Relaxed structures from a DFT study of these cases:
- MoCl5 adsorbed on a full inhibitor layer of acetic acid (bound by AcOH + OH* → C2H3O2* + H2O; 3.4 per nm²) on amorphous WO3 with 4.1 OH per nm² (a model of tungsten's native oxide)
- the reaction MoCl5 → MoCl4* + Cl* at a full inhibitor layer of acetic acid (bound by AcOH + OH* → C2H3O2* + H2O; 3.4 per nm²) on amorphous WO3 with 4.1 OH per nm² (a model of tungsten's native oxide)
- the reaction O-H* + MoCl5 → O-MoCl4* + HCl at a full inhibitor layer of acetic acid (bound by AcOH + OH* → C2H3O2* + H2O; 3.4 per nm²) on amorphous WO3 with 4.1 OH per nm² (a model of tungsten's native oxide)
- the reaction [C2H3O2]* + MoCl5 → Cl* + [C2H3O2]MoCl4 at a full inhibitor layer of acetic acid (bound by AcOH + OH* → C2H3O2* + H2O; 3.4 per nm²) on amorphous WO3 with 4.1 OH per nm² (a model of tungsten's native oxide)
- MoCl5 adsorbed on a full inhibitor layer of acetic acid (bound by AcOH + OH* → C2H3O2* + H2O; 3.4 per nm²), less one molecule per cell, on amorphous WO3 with 4.1 OH per nm² (a model of tungsten's native oxide)
- the reaction MoCl5 → MoCl4* + Cl* at a full inhibitor layer of acetic acid (bound by AcOH + OH* → C2H3O2* + H2O; 3.4 per nm²), less one molecule per cell, on amorphous WO3 with 4.1 OH per nm² (a model of tungsten's native oxide)
- the reaction [C2H3O2]* + MoCl5 → Cl* + [C2H3O2]MoCl4 at a full inhibitor layer of acetic acid (bound by AcOH + OH* → C2H3O2* + H2O; 3.4 per nm²), less one molecule per cell, on amorphous WO3 with 4.1 OH per nm² (a model of tungsten's native oxide)
- the reaction O-H* + MoCl5 → O-MoCl4* + HCl at a full inhibitor layer of acetic acid (bound by AcOH + OH* → C2H3O2* + H2O; 3.4 per nm²), less one molecule per cell, on amorphous WO3 with 4.1 OH per nm² (a model of tungsten's native oxide)

They can include metastable forms and reference structures, such as a clean host or a free molecule. Learned potentials proposed many of the starting structures, and made any amorphous part.

A slab (C8H14O79W24), relaxed in r2SCAN+rVV10 with the first 41 atoms held:
125
Lattice="13 0 0 -6.5 11.2583 0 0 0 27.5" pbc="T T F"
O 9.265 6.312 6
O 4.03 7.802 6.834
O 5.083 1.396 6.901
O 6.802 7.093 6.995
W 8.525 6.497 7.505
O 9.619 2.319 7.848
W 5.19 7.299 7.954
O -4.59 11.031 8.09
O 8.461 4.839 8.161
O -3.351 7.589 8.39
W 5.209 1.922 8.495
O -0.436 8.037 8.541
O 4.078 3.421 8.591
O 6.772 2.964 8.651
O 0 2.267 8.779
O 4.562 5.848 8.786
O 1.914 5.646 9.039
W 8.707 3.062 9.056
O 5.324 8.605 9.173
O 6.236 0.538 9.312
O -2.498 9.727 9.434
O 3.776 1.086 9.534
O 7.17 6.813 9.628
W -1.751 8.041 9.59
W 3.143 4.679 9.686
W -3.952 10.958 9.659
O -5.116 9.355 10.006
O -2.032 6.262 10.066
O 8.383 1.628 10.191
O 9.856 3.882 10.182
O 2.038 3.284 10.321
W 0.402 2.379 10.407
O 1.269 0.734 10.642
W 6.707 8.163 10.662
O -0.513 4.042 10.75
W 7.045 0.512 11.014
O 11.819 1.503 11.228
O 2.555 7.682 11.188
O 1.342 10.29 11.179
O 3.686 5.254 11.291
O -0.996 8.367 11.286
O 5.7 9.825 11.311
W -1.933 4.949 11.435
O 5.273 7.309 11.643
O 5.382 0.164 11.748
O -3.487 10.377 11.769
O 9.264 5.745 12.024
O 7.784 7.899 12.191
W 5.115 11.227 12.21
O -1.003 6.101 12.445
W 3.575 7.038 12.381
O 3.228 1.686 12.521
O 7.234 1.689 12.498
O 3.462 10.969 12.679
O 10.602 3.737 12.78
W 3.866 0.17 12.927
O 0.593 2.744 12.862
W -0.729 8.155 13.16
O 0.995 8.685 13.273
W 8.75 6.803 13.376
O 2.308 6.003 13.479
O -2.68 7.664 13.468
O 3.565 8.425 13.592
O -1.363 9.687 13.663
O 6.076 11.217 13.681
O 4.618 5.806 14.003
O 7.204 5.952 13.985
O 5.269 0.971 14.198
W 6.8 1.883 14.329
O 6.149 3.5 14.347
O 8.666 2.81 14.426
W 2.318 9.742 14.429
O 1.39 11.253 14.354
O 2.66 3.417 14.461
O -3.759 10.95 14.482
W 0.735 3.147 14.554
O 9.644 5.404 14.6
W 10.193 3.672 14.652
O 10.938 1.779 14.763
O -0.858 4.033 14.787
O -0.426 7.174 14.829
O -4.719 8.191 14.912
W 3.076 5.167 14.995
O 3.882 10.446 15.349
W 6.077 5.476 15.431
O 0.452 1.68 15.516
W -4.705 9.846 15.588
W 11.706 0.427 15.697
O 1.274 4.715 15.743
O 1.659 9.009 15.806
O 4.481 4.583 16.079
C -0.721 7.156 16.106
O 6.608 10.358 16.051
O 7.042 1.659 16.211
H 0.606 5.411 16.187
O 2.882 6.64 16.184
O 5.917 6.982 16.203
H -1.554 9.116 16.159
H -2.679 7.757 16.385
O 7.333 4.681 16.471
O 10.192 3.644 16.589
C -1.685 8.142 16.623
O -0.227 6.294 16.838
O -0.368 11.022 16.986
C 6.915 0.661 17.128
H 8.1 4.919 17.113
O -3.885 9.79 17.069
O 11.368 0.874 17.303
H 4.071 8.476 17.465
C 2.923 6.678 17.56
C 10.191 4.31 17.73
H -1.604 8.232 17.702
H 8.876 0.784 17.926
O 9.286 5.093 17.996
H 2.415 8.668 18.035
C 3.296 8.025 18.082
H -0.744 4.282 18.172
O 2.679 5.704 18.213
C 7.844 0.856 18.281
C -1.684 3.995 18.647
H 7.716 1.861 18.687
H -1.649 2.915 18.8
H 7.659 0.108 19.047
H 3.622 7.925 19.114
H -1.8 4.526 19.587

A slab (C8Cl5H14MoO79W24, net moment 1 μB), relaxed in r2SCAN+rVV10 with the first 41 atoms held:
131
Lattice="13 0 0 -6.5 11.2583 0 0 0 30" pbc="T T F"
O 9.265 6.312 6
O 4.03 7.802 6.834
O 5.083 1.396 6.901
O 6.802 7.093 6.995
W 8.525 6.497 7.505
O 9.619 2.319 7.848
W 5.19 7.299 7.954
O -4.59 11.031 8.09
O 8.461 4.839 8.161
O -3.351 7.589 8.39
W 5.209 1.922 8.495
O -0.436 8.037 8.541
O 4.078 3.421 8.591
O 6.772 2.964 8.651
O 0 2.267 8.779
O 4.562 5.848 8.786
O 1.914 5.646 9.039
W 8.707 3.062 9.056
O 5.324 8.605 9.173
O 6.236 0.538 9.312
O -2.498 9.727 9.434
O 3.776 1.086 9.534
O 7.17 6.813 9.628
W -1.751 8.041 9.59
W 3.143 4.679 9.686
W -3.952 10.958 9.659
O -5.116 9.355 10.006
O -2.032 6.262 10.066
O 8.383 1.628 10.191
O 9.856 3.882 10.182
O 2.038 3.284 10.321
W 0.402 2.379 10.408
O 1.269 0.734 10.642
W 6.707 8.163 10.662
O -0.513 4.042 10.75
W 7.045 0.512 11.014
O 11.819 1.503 11.228
O 2.555 7.682 11.188
O 1.342 10.29 11.179
O 3.686 5.254 11.291
O -0.996 8.367 11.286
O 5.674 9.824 11.347
W -1.947 4.93 11.465
O 5.269 7.286 11.627
O 5.375 0.222 11.726
O -3.469 10.412 11.753
O 9.263 5.803 11.998
O 7.765 7.909 12.183
W 5.083 11.236 12.226
W 3.585 7.003 12.343
O -1.01 6.104 12.475
O 7.38 1.557 12.554
O 3.239 1.722 12.564
O 10.532 3.761 12.791
O 3.437 10.947 12.763
W 3.873 0.194 12.93
O 0.57 2.811 12.858
W -0.719 8.159 13.138
O 0.996 8.679 13.341
W 8.767 6.814 13.391
O 2.285 6.058 13.519
O -2.679 7.683 13.474
O 3.635 8.368 13.606
O -1.367 9.695 13.62
O 12.569 0.018 13.671
O 7.098 5.965 13.848
O 6.109 3.351 13.948
O 4.583 5.827 13.983
O 5.36 0.864 14.159
W 7.007 1.53 14.414
O -3.761 10.924 14.446
W 0.688 3.243 14.546
O 2.619 3.457 14.457
W 2.48 9.628 14.478
O 8.565 2.801 14.599
O 9.515 5.41 14.561
O 1.43 11.242 14.619
O 10.889 1.831 14.797
W 10.15 3.679 14.762
O -0.93 4.106 14.753
W 5.999 4.863 14.824
O -0.517 7.261 14.938
O 8.198 8.18 14.873
W 2.946 5.199 15.054
O 3.971 10.47 15.374
O 0.41 1.786 15.52
W -4.665 9.827 15.584
W 11.75 0.492 15.735
O 1.188 4.842 15.695
O 4.469 4.499 15.939
O 1.854 8.894 15.866
H -1.092 9.526 16.087
O 6.709 10.47 16.08
O 6.588 1.844 16.239
C -0.49 7.479 16.19
O 7.036 4.845 16.293
H 0.342 5.774 16.439
O 2.982 6.565 16.354
O 4.404 1.468 16.634
O 10.204 3.774 16.602
C -0.941 8.734 16.816
O -0.087 6.556 16.972
O -3.715 9.742 16.982
C 5.497 1.656 17.083
O 11.399 0.913 17.338
H 6.849 5.107 17.282
H -1.886 8.533 17.329
H -0.214 9.031 17.57
C 2.985 6.522 17.748
Cl -3.722 6.577 17.758
C 9.88 3.375 17.915
H 4.508 7.989 17.929
O 8.822 2.872 18.108
O 7.029 8.259 18.131
H 2.867 8.609 18.061
O 2.586 5.547 18.31
C 3.518 7.777 18.338
C 5.888 1.733 18.512
H -1.098 3.227 18.503
H 6.762 1.109 18.7
H 6.201 2.756 18.735
C -2.023 3.68 18.861
H -1.886 4.762 18.899
Cl 6.239 5.553 18.904
H 5.049 1.45 19.14
Mo 7.806 7.483 19.414
H 3.579 7.674 19.417
H 10.722 3.307 19.848
Cl -3.739 9.091 20.055
Cl 8.833 5.846 20.814
Cl 6.294 7.972 21.052

A slab (C8Cl4H13MoO79W24, net moment 1 μB), relaxed in r2SCAN+rVV10 with the first 41 atoms held:
129
Lattice="13 0 0 -6.5 11.2583 0 0 0 30" pbc="T T F"
O 9.265 6.312 6
O 4.03 7.802 6.834
O 5.083 1.396 6.901
O 6.802 7.093 6.995
W 8.525 6.497 7.505
O 9.619 2.319 7.848
W 5.19 7.299 7.954
O -4.59 11.031 8.09
O 8.461 4.839 8.161
O -3.351 7.589 8.39
W 5.209 1.922 8.495
O -0.436 8.037 8.541
O 4.078 3.421 8.591
O 6.772 2.964 8.651
O 0 2.267 8.779
O 4.562 5.848 8.786
O 1.914 5.646 9.039
W 8.707 3.062 9.056
O 5.324 8.605 9.173
O 6.236 0.538 9.312
O -2.498 9.727 9.434
O 3.776 1.086 9.534
O 7.17 6.813 9.628
W -1.751 8.041 9.59
W 3.143 4.679 9.686
W -3.952 10.958 9.659
O -5.116 9.355 10.006
O -2.032 6.262 10.066
O 8.383 1.628 10.191
O 9.856 3.882 10.182
O 2.038 3.284 10.321
W 0.402 2.379 10.408
O 1.269 0.734 10.642
W 6.707 8.163 10.662
O -0.513 4.042 10.75
W 7.045 0.512 11.014
O 11.819 1.503 11.228
O 2.555 7.682 11.188
O 1.342 10.29 11.179
O 3.686 5.254 11.291
O -0.996 8.367 11.286
O 5.659 9.814 11.331
W -1.943 4.938 11.46
O 5.276 7.276 11.638
O 5.368 0.233 11.738
O -3.477 10.395 11.761
O 9.273 5.802 11.976
O 7.778 7.941 12.175
W 5.089 11.235 12.214
W 3.584 7.01 12.348
O -1.003 6.105 12.466
O 7.38 1.534 12.566
O 3.216 1.68 12.625
O 3.439 10.988 12.744
O 0.559 2.771 12.823
O 10.534 3.762 12.789
W 3.876 0.151 12.944
W -0.704 8.156 13.161
O 1.013 8.696 13.328
W 8.755 6.819 13.356
O 2.324 6.066 13.529
O -2.69 7.692 13.462
O 3.632 8.435 13.556
O -1.344 9.702 13.625
O 7.101 5.926 13.717
O 6.081 11.254 13.658
O 6.202 3.344 14.079
O 5.349 0.901 14.206
O 4.598 6.002 14.151
W 6.995 1.55 14.428
O 2.58 3.51 14.404
W 0.679 3.227 14.504
W 2.488 9.65 14.469
O -3.717 10.847 14.484
O 8.621 2.764 14.602
O 9.51 5.407 14.553
O 1.42 11.207 14.587
W 10.155 3.7 14.746
O -0.91 4.115 14.726
O 10.94 1.83 14.776
W 6.075 4.93 14.89
O -0.518 7.256 14.893
O 8.159 8.114 14.872
W 3.018 5.209 15.074
O 3.968 10.471 15.359
O 0.45 1.768 15.489
W -4.673 9.756 15.588
W 11.774 0.495 15.706
O 1.198 4.793 15.728
O 1.908 8.837 15.831
O 4.454 4.4 15.899
H -1.157 9.45 16.09
O 6.716 10.46 16.054
H 0.534 5.504 16.221
C -0.499 7.398 16.196
O 6.722 1.748 16.289
O 7.017 5.09 16.297
O 2.929 6.485 16.455
O 10.236 3.787 16.588
C -0.957 8.662 16.81
O -0.114 6.455 16.899
O 5.006 0.506 17.011
O -3.776 9.614 17.012
C 5.723 1.446 17.205
O 11.44 0.921 17.312
H -1.862 8.457 17.385
H -0.201 9 17.518
O 6.724 8.1 17.738
C 2.855 6.302 17.832
C 10.038 3.414 17.925
H 5.429 3.379 17.981
O 9.024 2.873 18.226
H 3.807 8.163 18.217
C 5.704 2.388 18.348
O 2.742 5.201 18.283
H 2.057 8.183 18.333
Cl -3.693 6.545 18.363
H -0.982 3.067 18.521
H -1.448 4.771 18.548
C 2.944 7.591 18.562
H 6.708 2.481 18.761
C -1.79 3.76 18.767
H 4.985 2.059 19.092
Mo 7.37 7.571 19.18
Cl 6.602 5.464 19.638
H 3.016 7.404 19.629
H -2.049 3.654 19.816
Cl -4.234 9.133 20.1
Cl 5.771 8.342 20.665

A slab (C8Cl5H14MoO79W24, net moment 1 μB), relaxed in r2SCAN+rVV10 with the first 41 atoms held:
131
Lattice="13 0 0 -6.5 11.2583 0 0 0 30" pbc="T T F"
O 9.265 6.312 6
O 4.03 7.802 6.834
O 5.083 1.396 6.901
O 6.802 7.093 6.995
W 8.525 6.497 7.505
O 9.619 2.319 7.848
W 5.19 7.299 7.954
O -4.59 11.031 8.09
O 8.461 4.839 8.161
O -3.351 7.589 8.39
W 5.209 1.922 8.495
O -0.436 8.037 8.541
O 4.078 3.421 8.591
O 6.772 2.964 8.651
O 0 2.267 8.779
O 4.562 5.848 8.786
O 1.914 5.646 9.039
W 8.707 3.062 9.056
O 5.324 8.605 9.173
O 6.236 0.538 9.312
O -2.498 9.727 9.434
O 3.776 1.086 9.534
O 7.17 6.813 9.628
W -1.751 8.041 9.59
W 3.143 4.679 9.686
W -3.952 10.958 9.659
O -5.116 9.355 10.006
O -2.032 6.262 10.066
O 8.383 1.628 10.191
O 9.856 3.882 10.182
O 2.038 3.284 10.321
W 0.402 2.379 10.408
O 1.269 0.734 10.642
W 6.707 8.163 10.662
O -0.513 4.042 10.75
W 7.045 0.512 11.014
O 11.819 1.503 11.228
O 2.555 7.682 11.188
O 1.342 10.29 11.179
O 3.686 5.254 11.291
O -0.996 8.367 11.286
O 5.698 9.817 11.322
W -1.938 4.955 11.43
O 5.276 7.292 11.641
O 5.387 0.18 11.741
O -3.487 10.412 11.778
O 9.246 5.713 12.076
O 7.772 7.869 12.201
W 5.113 11.232 12.204
O -1.012 6.092 12.446
W 3.568 7.038 12.386
O 3.253 1.74 12.483
O 7.277 1.683 12.488
O 3.459 11.001 12.689
O 0.636 2.769 12.806
O 10.609 3.7 12.777
W 3.873 0.225 12.915
W -0.732 8.188 13.165
O 0.993 8.695 13.284
W 8.747 6.817 13.412
O -2.689 7.68 13.422
O 2.399 5.996 13.504
O 3.585 8.467 13.56
O 12.574 0.003 13.672
O -1.367 9.72 13.657
O 5.301 1.003 14.164
O 6.164 3.535 14.245
O 4.685 5.91 14.207
O 7.243 6.079 14.234
W 6.834 1.912 14.307
O 8.705 2.802 14.435
W 2.364 9.757 14.422
O 1.4 11.246 14.368
W 0.799 3.181 14.495
O 2.712 3.435 14.468
O -3.71 11.051 14.49
W 10.241 3.683 14.618
O 9.697 5.399 14.605
O 10.958 1.805 14.838
O -0.831 4.024 14.754
O -0.518 7.239 14.842
O -4.628 8.278 14.91
W 3.202 5.163 15.077
O 3.925 10.462 15.35
O 0.49 1.728 15.476
O 1.274 4.797 15.613
W 6.24 5.24 15.623
W -4.607 9.916 15.603
W 11.754 0.434 15.712
O 1.732 8.98 15.794
O 6.692 10.415 16.021
O 4.542 4.397 16.118
H 0.596 5.439 16.057
H -1.192 9.401 16.074
O 7.004 1.657 16.178
C -0.583 7.338 16.152
O 7.495 4.317 16.292
O 2.95 6.53 16.379
O 10.242 3.702 16.661
O -0.2 6.39 16.836
C -1.143 8.561 16.758
O 6.141 6.449 16.951
O 5.482 0.308 17.108
C 6.58 0.786 17.144
H -2.149 8.332 17.115
O -3.774 9.86 17.077
O 11.431 0.854 17.329
H -0.234 3.225 17.268
H -0.562 8.836 17.635
H 8.539 0.199 17.724
C 2.539 6.411 17.692
C 10.751 3.668 17.81
Cl 8.939 6.671 17.779
H 1.596 8.274 17.954
C -0.802 3.615 18.101
C 7.621 0.566 18.189
O 2.299 5.335 18.163
H 3.332 8.326 18.191
H -0.468 4.635 18.311
C 2.438 7.73 18.377
H 7.858 1.523 18.659
H 9.026 3.905 18.665
Cl 6.393 8.947 18.658
O 9.997 3.723 18.85
Mo 6.902 6.742 18.88
H 0.764 11.124 18.939
H -0.638 3.013 18.992
Cl 7.133 4.335 19.145
H 2.292 7.57 19.44
Cl 4.873 6.306 19.81
Cl 7.984 7.081 20.847

A slab (C8H14O79W24), relaxed in r2SCAN+rVV10 with the first 41 atoms held:
125
Lattice="13 0 0 -6.5 11.2583 0 0 0 27.5" pbc="T T F"
O 9.265 6.312 6
O 4.03 7.802 6.834
O 5.083 1.396 6.901
O 6.802 7.093 6.995
W 8.525 6.497 7.505
O 9.619 2.319 7.848
W 5.19 7.299 7.954
O -4.59 11.031 8.09
O 8.461 4.839 8.161
O -3.351 7.589 8.39
W 5.209 1.922 8.495
O -0.436 8.037 8.541
O 4.078 3.421 8.591
O 6.772 2.964 8.651
O 0 2.267 8.779
O 4.562 5.848 8.786
O 1.914 5.646 9.039
W 8.707 3.062 9.056
O 5.324 8.605 9.173
O 6.236 0.538 9.312
O -2.498 9.727 9.434
O 3.776 1.086 9.534
O 7.17 6.813 9.628
W -1.751 8.041 9.59
W 3.143 4.679 9.686
W -3.952 10.958 9.659
O -5.116 9.355 10.006
O -2.032 6.262 10.066
O 8.383 1.628 10.191
O 9.856 3.882 10.182
O 2.038 3.284 10.321
W 0.402 2.379 10.407
O 1.269 0.734 10.642
W 6.707 8.163 10.662
O -0.513 4.042 10.75
W 7.045 0.512 11.014
O 11.819 1.503 11.228
O 2.555 7.682 11.188
O 1.342 10.29 11.179
O 3.686 5.254 11.291
O -0.996 8.367 11.286
O 5.699 9.825 11.311
W -1.933 4.95 11.436
O 5.273 7.308 11.643
O 5.382 0.164 11.747
O -3.487 10.377 11.77
O 9.265 5.746 12.024
O 7.784 7.899 12.192
W 5.114 11.227 12.21
O -1.003 6.102 12.445
W 3.575 7.039 12.381
O 3.228 1.686 12.522
O 7.235 1.688 12.499
O 3.461 10.97 12.68
O 10.603 3.737 12.779
W 3.867 0.17 12.927
O 0.596 2.745 12.862
W -0.728 8.155 13.16
O 0.996 8.685 13.273
W 8.751 6.804 13.376
O 2.309 6.003 13.481
O -2.679 7.665 13.468
O 3.566 8.425 13.592
O -1.362 9.688 13.662
O 6.076 11.216 13.68
O 4.62 5.807 14.004
O 7.205 5.953 13.984
O 5.269 0.971 14.198
W 6.801 1.883 14.33
O 6.151 3.5 14.348
O 8.667 2.809 14.425
W 2.319 9.742 14.43
O 1.39 11.253 14.356
O 2.661 3.417 14.462
O -3.758 10.949 14.483
W 0.737 3.148 14.554
O 9.644 5.404 14.599
W 10.194 3.671 14.652
O 10.94 1.779 14.762
O -0.857 4.033 14.787
O -0.425 7.175 14.829
O -4.718 8.19 14.913
W 3.078 5.168 14.996
W 6.079 5.477 15.431
O 3.884 10.446 15.35
O 0.454 1.68 15.515
W -4.703 9.845 15.589
W 11.708 0.427 15.697
O 1.275 4.716 15.744
O 1.661 9.007 15.806
O 4.483 4.583 16.08
C -0.716 7.16 16.107
H -1.558 9.118 16.147
O 6.61 10.359 16.05
O 7.042 1.661 16.212
H 0.606 5.413 16.187
O 2.884 6.639 16.187
O 5.919 6.982 16.203
H -2.672 7.756 16.413
O 7.338 4.683 16.47
O 10.193 3.644 16.587
C -1.675 8.15 16.627
O -0.225 6.297 16.838
O -0.348 11.019 16.995
C 6.927 0.665 17.132
H 8.104 4.931 17.105
O -3.884 9.791 17.071
O 11.371 0.877 17.303
H 4.073 8.475 17.473
C 2.927 6.675 17.563
C 10.204 4.324 17.722
H -1.575 8.256 17.702
H 8.889 0.828 17.925
O 9.306 5.116 17.984
H 2.414 8.665 18.034
H -0.727 4.24 18.145
C 3.295 8.024 18.086
O 2.687 5.699 18.214
C 7.856 0.874 18.283
C -1.671 4.004 18.638
H 7.706 1.873 18.696
H -1.673 2.93 18.828
H 7.69 0.118 19.045
H 3.616 7.924 19.12
H -1.759 4.57 19.56

A slab (C8Cl5H14MoO79W24, net moment 1 μB), relaxed in r2SCAN+rVV10 with the first 41 atoms held:
131
Lattice="13 0 0 -6.5 11.2583 0 0 0 30" pbc="T T F"
O 9.265 6.312 6
O 4.03 7.802 6.834
O 5.083 1.396 6.901
O 6.802 7.093 6.995
W 8.525 6.497 7.505
O 9.619 2.319 7.848
W 5.19 7.299 7.954
O -4.59 11.031 8.09
O 8.461 4.839 8.161
O -3.351 7.589 8.39
W 5.209 1.922 8.495
O -0.436 8.037 8.541
O 4.078 3.421 8.591
O 6.772 2.964 8.651
O 0 2.267 8.779
O 4.562 5.848 8.786
O 1.914 5.646 9.039
W 8.707 3.062 9.056
O 5.324 8.605 9.173
O 6.236 0.538 9.312
O -2.498 9.727 9.434
O 3.776 1.086 9.534
O 7.17 6.813 9.628
W -1.751 8.041 9.59
W 3.143 4.679 9.686
W -3.952 10.958 9.659
O -5.116 9.355 10.006
O -2.032 6.262 10.066
O 8.383 1.628 10.191
O 9.856 3.882 10.182
O 2.038 3.284 10.321
W 0.402 2.379 10.408
O 1.269 0.734 10.642
W 6.707 8.163 10.662
O -0.513 4.042 10.75
W 7.045 0.512 11.014
O 11.819 1.503 11.228
O 2.555 7.682 11.188
O 1.342 10.29 11.179
O 3.686 5.254 11.291
O -0.996 8.367 11.286
O 5.693 9.817 11.312
W -1.928 4.949 11.441
O 5.281 7.291 11.629
O 5.365 0.193 11.757
O -3.478 10.349 11.781
O 9.269 5.737 12.005
O 7.787 7.897 12.174
W 5.109 11.226 12.196
O -0.991 6.109 12.448
W 3.581 7.034 12.374
O 7.25 1.653 12.527
O 3.16 1.578 12.729
O 3.454 10.988 12.669
O 10.63 3.758 12.803
O 0.601 2.819 12.864
W 3.89 0.068 12.986
W -0.679 8.137 13.152
W 8.763 6.807 13.345
O 1.034 8.663 13.256
O -2.692 7.698 13.443
O 2.319 6.036 13.494
O 3.628 8.446 13.554
O -1.293 9.681 13.653
O 6.062 11.248 13.669
O 4.623 5.805 13.999
O 7.223 5.938 13.964
O 5.306 0.918 14.262
W 6.824 1.852 14.365
O 8.683 2.85 14.408
O 6.155 3.467 14.358
W 2.396 9.743 14.417
O 1.437 11.239 14.393
O 2.66 3.455 14.528
W 0.754 3.179 14.561
O 9.66 5.451 14.601
O -3.648 10.665 14.569
W 10.19 3.72 14.687
O -0.865 4.017 14.829
O -0.492 7.22 14.848
O 8.212 8.262 14.804
O 10.904 1.794 14.864
W 3.093 5.218 15.033
O 3.961 10.43 15.335
W 6.101 5.471 15.416
O 0.467 1.665 15.452
W 11.764 0.448 15.667
O 1.243 4.807 15.715
O 1.762 8.927 15.753
W -4.601 9.709 15.801
H -1.857 9.094 15.967
O 6.756 10.314 15.967
O 4.5 4.61 16.089
O 7.138 1.725 16.233
H 0.585 5.465 16.155
O 2.928 6.668 16.219
O 5.949 6.989 16.164
C -0.607 7.375 16.156
O 7.352 4.691 16.474
O 10.161 3.71 16.613
C -1.142 8.657 16.666
H -0.314 9.368 16.738
O -0.239 6.468 16.894
H 8.092 4.962 17.133
O -3.794 11.128 17.068
O 11.535 0.775 17.318
C 7.471 0.962 17.305
O 0.804 11.031 17.31
H 4.172 8.498 17.465
C 2.956 6.753 17.609
Cl -4.296 8.403 17.645
H -1.57 8.525 17.654
C 10.179 4.379 17.761
O 9.265 5.144 18.039
H 2.519 8.782 18.008
C 3.371 8.102 18.086
H -0.767 4.514 18.199
H 9.161 1.69 18.319
Cl 4.673 2.289 18.254
Cl 1.571 2.599 18.326
O 2.668 5.804 18.273
C 8.073 1.744 18.426
H 7.756 2.783 18.403
Mo 2.971 0.77 18.544
C -1.669 4.09 18.647
H -1.512 3.013 18.713
H 3.68 8.025 19.125
H 7.8 1.275 19.369
H -1.824 4.533 19.627
Cl -1.962 10.742 19.652
Cl 1.472 0.018 20.103

A slab (C8Cl5H14MoO79W24, net moment 1 μB), relaxed in r2SCAN+rVV10 with the first 41 atoms held:
131
Lattice="13 0 0 -6.5 11.2583 0 0 0 30" pbc="T T F"
O 9.265 6.312 6
O 4.03 7.802 6.834
O 5.083 1.396 6.901
O 6.802 7.093 6.995
W 8.525 6.497 7.505
O 9.619 2.319 7.848
W 5.19 7.299 7.954
O -4.59 11.031 8.09
O 8.461 4.839 8.161
O -3.351 7.589 8.39
W 5.209 1.922 8.495
O -0.436 8.037 8.541
O 4.078 3.421 8.591
O 6.772 2.964 8.651
O 0 2.267 8.779
O 4.562 5.848 8.786
O 1.914 5.646 9.039
W 8.707 3.062 9.056
O 5.324 8.605 9.173
O 6.236 0.538 9.312
O -2.498 9.727 9.434
O 3.776 1.086 9.534
O 7.17 6.813 9.628
W -1.751 8.041 9.59
W 3.143 4.679 9.686
W -3.952 10.958 9.659
O -5.116 9.355 10.006
O -2.032 6.262 10.066
O 8.383 1.628 10.191
O 9.856 3.882 10.182
O 2.038 3.284 10.321
W 0.402 2.379 10.408
O 1.269 0.734 10.642
W 6.707 8.163 10.662
O -0.513 4.042 10.75
W 7.045 0.512 11.014
O 11.819 1.503 11.228
O 2.555 7.682 11.188
O 1.342 10.29 11.179
O 3.686 5.254 11.291
O -0.996 8.367 11.286
O 5.697 9.817 11.314
W -1.927 4.949 11.439
O 5.28 7.293 11.631
O 5.359 0.194 11.748
O -3.485 10.343 11.782
O 9.268 5.734 11.994
O 7.792 7.891 12.164
W 5.124 11.229 12.202
W 3.582 7.034 12.373
O 7.237 1.664 12.521
O -0.995 6.105 12.456
O 3.154 1.58 12.713
O 3.469 10.994 12.677
O 10.616 3.752 12.799
O 0.592 2.815 12.858
W 3.889 0.072 12.972
W -0.681 8.136 13.16
W 8.761 6.796 13.337
O 1.028 8.644 13.266
O 2.31 6.04 13.499
O -2.701 7.69 13.459
O 3.619 8.448 13.547
O -1.3 9.686 13.642
O 6.089 11.251 13.667
O 7.208 5.938 13.943
O 4.614 5.812 13.993
O 5.287 0.918 14.26
O 6.16 3.462 14.343
O 1.409 11.216 14.342
W 6.813 1.84 14.363
O 8.681 2.804 14.429
W 2.417 9.758 14.425
O 2.651 3.459 14.517
W 0.744 3.181 14.554
O 9.634 5.427 14.59
O -3.636 10.672 14.573
W 10.183 3.698 14.68
O -0.875 4.02 14.827
O 8.171 8.281 14.763
O 10.921 1.79 14.856
O -0.523 7.27 14.888
W 3.084 5.218 15.027
O 3.993 10.416 15.312
W 6.099 5.47 15.398
O 0.481 1.674 15.461
W 11.776 0.445 15.672
O 1.235 4.797 15.721
O 1.785 8.928 15.756
W -4.601 9.706 15.774
O 6.759 10.309 15.983
O 4.503 4.606 16.068
H -1.536 9.34 16.054
O 7.08 1.683 16.241
H 0.585 5.46 16.162
O 2.918 6.646 16.242
O 5.959 6.983 16.16
C -0.535 7.435 16.198
O 7.354 4.681 16.448
O 10.143 3.695 16.609
C -0.945 8.753 16.756
O -0.192 6.504 16.918
H -0.034 9.318 16.961
O 8.557 0.235 17.104
H 8.093 4.967 17.104
O -3.857 11.141 17.088
C 7.86 1.204 17.248
O 11.552 0.777 17.318
C 2.925 6.664 17.636
Cl -4.137 8.361 17.552
C 10.166 4.385 17.744
H 4.273 8.3 17.692
H -1.468 8.607 17.695
H 2.593 8.739 17.934
O 9.255 5.158 18.011
H -0.765 4.426 18.143
Cl 4.356 2.509 18.191
C 3.345 7.987 18.173
H 7.46 3.011 18.34
O 2.631 5.684 18.251
C 7.724 1.973 18.519
Mo 2.939 0.754 18.57
Cl 1.267 2.347 18.577
C -1.685 4.103 18.634
H -1.601 3.025 18.781
H 6.911 1.521 19.093
H 8.646 1.875 19.09
H 3.471 7.908 19.249
Cl -1.693 10.905 19.413
H -1.797 4.625 19.579
Cl -4.71 11.02 20.281
